Simulation summary

ScSbSe3, freestanding sheet, +1.6% biaxial strain in its plane / DFT (r2SCAN) (remark: doubtful) / ionization energy: 6.59 eV
Ge3TeSeS4, freestanding sheet, on the lattice of Sn3TeSeS4 / DFT (r2SCAN) (remark: doubtful) / ionization energy: 6.33 eV
InGa2TeSe2, freestanding sheet, +1% uniaxial strain in its plane, at right angles to a shortest lattice vector / DFT (LDA) (remark: doubtful) / ionization energy: 5.25 eV
PuI3 (plutonium triiodide), freestanding sheet / DFT (r2SCAN) / ionization energy: 5.64 eV
GeSSe, freestanding sheet, on the lattice of SnSSe / DFT (r2SCAN) (remark: doubtful) / ionization energy: 7.03 eV
Sn2GeSe6, freestanding sheet, +0.5% biaxial strain in its plane / DFT-PBEsol / ionization energy: 5.83 eV
NbSe2Cl2, freestanding sheet, -1% uniaxial strain in its plane, at right angles to a shortest lattice vector / hybrid DFT (HSE06) / ionization energy: 5.93 eV
ordered Sb2S1.5Se1.5, freestanding sheet / DFT-PBEsol (remark: doubtful) / ionization energy: 5.46 eV
CdBr2 (cadmium bromide), freestanding sheet, +2% uniaxial strain in its plane, at right angles to a shortest lattice vector, other dimensions held / DFT-PBEsol / ionization energy: 7.20 eV
BiSb3SeTe5, freestanding sheet, +4% uniaxial strain in its plane, at right angles to a shortest lattice vector, other dimensions held / DFT (LDA) (remark: doubtful) / ionization energy: 5.37 eV
InSiTe3, sheet, -3% biaxial strain in its plane / DFT (r2SCAN) / ionization energy: 5.27 eV
ordered As2S1.5Te1.5, freestanding sheet, -3% biaxial strain in its plane / DFT (LDA) (remark: doubtful) / ionization energy: 5.53 eV
AuF, sheet, on the lattice of TlF / rVV10 / ionization energy: 7.04 eV
SnS (tin monosulfide), freestanding sheet, on the lattice of SnSe / DFT (LDA) / ionization energy: 5.12 eV
InTe (indium monotelluride), freestanding sheet, on the lattice of InSe / DFT (LDA) / ionization energy: 4.89 eV
UNI, freestanding sheet / PBEsol+SOC / ionization energy: 3.91 eV